Computed values

Q: What does r2SCAN, of the electrons alone, at long wavelengths give for cubic Ba2ZrTiO6 (Fm-3m)?
A: The index of refraction (n) is 2.265 and the linear birefringence is 0.000.

Task: estimate the DFT-r2SCAN result for cubic double perovskite Ba2YBiO6.
Answer: heat of formation -2.7 eV/atom

Task: estimate the DFT-r2SCAN result for cubic LiMgPdSi (F-43m).
Answer: lowest principal plasma energy 6.53 eV, solar absorptance of a flat surface 34 %, −Re(ε)/Im(ε) at a wavelength of 633 nm 1.83, reflectivity R(λ = 633 nm) 64 % and visible light transmittance of a film 10 nm thick 88 %

Q: What does DFT-r2SCAN give for orthorhombic cesium metazirconate (Cmcm)?
A: The ε(0) is 14.

Task: estimate the DFT-r2SCAN result for orthorhombic WTe2O7 (Pmn21).
Answer: high-frequency dielectric constant 4.24

Task: estimate the a calculation of effective masses (r2SCAN on HSE06's structure, without spin-orbit coupling) result for tetragonal Li2ZnO2 (P42/nmc).
Answer: average effective mass of holes with the r²SCAN functional 2.34 m₀, electron effective mass for density of states calculations 0.42 m₀, lightest principal electron mass 0.41 m₀, maximum directional electron effective mass 0.44 m₀, vertical energy gap from the conduction band edge to the next band up 1.67 eV and hole density-of-states effective mass 5.52 m₀

Q: What does r2SCAN+rVV10 give for monoclinic chromium disulfide (C2/m)?
A: The atomic volume is 18 Å^3/atom.

Task: estimate the evGW0 result for demicheleite-(Cl) (bismuth thiochloride) (Pnma).
Answer: calculated electronic band gap 2.9 eV
In the lab, it shows a band gap of 1.89 eV (SbSI type).